Simulation summary

When manganese hafnium silicide (MnHfSi) (P6_3/mmc, #194) (at the lattice parameters of BeHfSi) is calculated with r²SCAN+rVV10, the average DOS within approximately ±0.2 eV of the Fermi level is 0.696 states/eV per atom, the near-E_F spin polarization is -2.06 % and the maximum atom-resolved spin moment is 1.763 μB. When calcium thallium silicide (CaTl2Si2) (P4mm, #99) ((110) biaxial strain, ε = +1%) is calculated with DFT (PBEsol), the volume per atom is 28.9 Å³/atom.